Calculated properties

NiSi2 (space group Fm-3m), Pt migration by the vacancy mechanism, on Si's site, paired with a vacancy of Si
functional: PBEsol on r2SCAN geometries
remark: the same calculation in r2SCAN missed its lab check; a lower, disordered structure isn't counted; may not be converged with the cell's size; an upper bound
diffusion activation energy at constant vacancy concentration: 2.11 eV

ZrSi2 (space group Cmcm), Ge migration by the vacancy mechanism, on Si's site, paired with a vacancy of Si, axes c < a < b
functional: PBEsol on r2SCAN geometries
remark: the same calculation in r2SCAN missed its lab check
diffusion activation energy at constant vacancy concentration: 1.08 eV

IrSi (iridium monosilicide) (space group #62), vacancy-assisted Sb migration, replacing silicon, paired with a silicon vacancy, b the shortest and c the longest axis
functional: optB86b-vdW on r2SCAN geometries
remark: the same calculation in r2SCAN missed its lab check; an upper bound
diffusion activation energy at constant vacancy concentration: 1.03 eV

Nb$_2$N (diniobium nitride) (space group #162), vacancy-assisted Os migration, occupying the Nb lattice site, associated with a missing Nb atom
functional: RPBE on r2SCAN geometries
remark: the same calculation in r2SCAN missed its lab check
diffusion activation energy at constant vacancy concentration: 2.43 eV

W$_2$C (ditungsten carbide) (space group #162), vacancy-assisted La migration, occupying the W lattice site, associated with a missing W atom
functional: DFT (r2SCAN)
remark: this method missed its lab check
diffusion activation energy at constant vacancy concentration: 1.97 eV

NiSi (nickel monosilicide) (space group #62), vacancy-assisted Cd migration, replacing silicon, paired with a silicon vacancy, b the shortest and c the longest axis
functional: DFT (r2SCAN)
remark: this method missed its lab check; an upper bound
diffusion activation energy at constant vacancy concentration: 1.44 eV

HfC (space group Fm-3m), Zr migration by the vacancy mechanism, on Hf's site, paired with a vacancy of Hf
functional: DFT (r2SCAN)
remark: this method missed its lab check; a lower path may be missing
diffusion activation energy at constant vacancy concentration: 4.92 eV

TaN (space group P-6m2), Fe migration by the vacancy mechanism, on N's site, paired with a vacancy of N
functional: optB86b-vdW on r2SCAN geometries
remark: the same calculation in r2SCAN missed its lab check; may not be converged with the cell's size; a lower path may be missing
diffusion activation energy at constant vacancy concentration: 1.48 eV

Ti$_5$Si$_3$ (pentatitanium trisilicide) (space group #193), vacancy-assisted Ge migration, from substitutional Ge on the Ti sublattice plus an Ti vacancy, the most stable pair having Ge on an Si site
functional: DFT (r2SCAN)
remark: this method missed its lab check; an upper bound
diffusion activation energy at constant vacancy concentration: 2.11 eV

ZrC (zirconium carbide) (space group #225), vacancy-assisted Pd migration, occupying the C lattice site, associated with a missing C atom
functional: RPBE on r2SCAN geometries
remark: the same calculation in r2SCAN missed its lab check
diffusion activation energy at constant vacancy concentration: 2.76 eV

RhAl (rhodium aluminide) (space group #221), vacancy-assisted Ta migration, occupying the Al lattice site, associated with a missing Al atom
functional: optB86b-vdW on r2SCAN geometries
remark: the same calculation in r2SCAN missed its lab check; may not be converged with the cell's size
diffusion activation energy at constant vacancy concentration: 3.05 eV

Mo2C (space group Pbcn), Sc migration by the vacancy mechanism, on Mo's site, paired with a vacancy of Mo, axes a < c < b
functional: PBEsol on r2SCAN geometries
remark: the same calculation in r2SCAN missed its lab check
diffusion activation energy at constant vacancy concentration: 2.71 eV

ScAl (space group #221), vacancy-assisted Os migration, from substitutional Os on the Sc sublattice plus an Sc vacancy, the most stable pair having Os on an Al site
functional: DFT (r2SCAN)
remark: this method missed its lab check
diffusion activation energy at constant vacancy concentration: 1.17 eV

Ti$_2$CN (space group #141), vacancy-assisted Pd migration, alloy with ordered site occupancy, diffusing atom at a Ti lattice site, forming a pair with a missing Ti atom
functional: optB86b-vdW on r2SCAN geometries
remark: the same calculation in r2SCAN missed its lab check
diffusion activation energy at constant vacancy concentration: 3.50 eV

Ta2AlC (space group P63/mmc), La migration by the vacancy mechanism, on Al's site, paired with a vacancy of Al
functional: DFT (r2SCAN)
remark: this method missed its lab check; an upper bound
diffusion activation energy at constant vacancy concentration: 0.19 eV

Ru2Al3 (space group I4/mmm), Sn migration by the vacancy mechanism, starting from Sn on Ru's site and a vacancy of Ru, whose lowest pair has Sn moved to Al's site
functional: RPBE on r2SCAN geometries
remark: the same calculation in r2SCAN missed its lab check; an upper bound
diffusion activation energy at constant vacancy concentration: 2.77 eV

IrO$_2$ (iridium oxide) (space group #136), vacancy-assisted Cr migration, occupying the Ir lattice site, associated with a missing Ir atom
functional: RPBE on r2SCAN geometries
remark: the same calculation in r2SCAN missed its lab check
diffusion activation energy at constant vacancy concentration: 3.90 eV

NbSi2 (space group P6222), Ru migration by the vacancy mechanism, on Nb's site, paired with a vacancy of Nb
functional: optB86b-vdW on r2SCAN geometries
remark: the same calculation in r2SCAN missed its lab check; an upper bound
diffusion activation energy at constant vacancy concentration: 4.63 eV

NbB$_2$ (niobium diboride) (space group #191), vacancy-assisted Na migration, occupying the Nb lattice site, associated with a missing Nb atom
functional: DFT (r2SCAN)
remark: this method missed its lab check; the ideal crystal is unstable in this method
diffusion activation energy at constant vacancy concentration: 6.28 eV

IrAl (space group #221), vacancy-assisted Ta migration, occupying the Ir lattice site, associated with a missing Ir atom
functional: optB86b-vdW on r2SCAN geometries
remark: the same calculation in r2SCAN missed its lab check; an upper bound
diffusion activation energy at constant vacancy concentration: 4.43 eV

TiC (titanium carbide) (space group #225), vacancy-assisted Bi migration, occupying the C lattice site, associated with a missing C atom
functional: DFT (r2SCAN)
remark: this method missed its lab check
diffusion activation energy at constant vacancy concentration: 3.02 eV

RuAl (ruthenium aluminide) (space group #221), vacancy-assisted vanadium migration, V substituting for Ru together with an Ru vacancy as the initial state, whose lowest-energy solute-vacancy complex places V on an Al site
functional: optB86b-vdW on r2SCAN geometries
remark: the same calculation in r2SCAN missed its lab check; an upper bound
diffusion activation energy at constant vacancy concentration: 1.56 eV

NbN (niobium nitride) (space group #187), vacancy-assisted Cd migration, occupying the N lattice site, associated with a missing N atom
functional: RPBE on r2SCAN geometries
remark: the same calculation in r2SCAN missed its lab check; an upper bound; a structure wasn't relaxed in its final electronic state
diffusion activation energy at constant vacancy concentration: 1.98 eV

RuSi (ruthenium monosilicide) (space group #221), vacancy-assisted La migration, occupying the Ru lattice site, associated with a missing Ru atom
functional: DFT (r2SCAN)
remark: this method missed its lab check; an upper bound
diffusion activation energy at constant vacancy concentration: 2.05 eV